Computed values

formula & symmetry & functional & shear modulus G [GPa] & modulus of elasticity [GPa] \\
\hline
TiAs & P63/mmc & r2SCAN & 80 & 197 \\
Zr3Ru2Ag2 & I4/mmm & r2SCAN & 51 & 137 \\
monoclinic Ni$_{2}$O$_{3}$ & #12 & r2SCAN+U & 74 & 185 \\
tetragonal TcSn$_{16}$Ge$_{8}$Si$_{7}$ & #81 & r2SCAN & 34 & 85 \\
tetragonal ScTiCN & #123 & r2SCAN & 185 & 438 \\
trigonal Ba$_{3}$Lu$_{2}$WO$_{9}$ & #164 & r2SCAN & 84 & 209 \\
hexagonal Nb$_{14}$CoAl$_{6}$C$_{7}$ & #176 & r2SCAN & 112 & 279 \\
tetragonal CsAlTa$_{8}$SiTe$_{8}$ & #75 & r2SCAN+rVV10 & 17 & 44 \\
CoNi6N & R-3 & r2SCAN & 74 & 198 \\
tetragonal Ag$_{2}$GaO$_{4}$ & #141 & r2SCAN & 26 & 70 \\
monoclinic Cd$_{2}$AlSbO$_{6}$ & #14 & r2SCAN & 99 & 255 \\
Tb2FeSi2 & C2/m & r2SCAN & 65 & 158 \\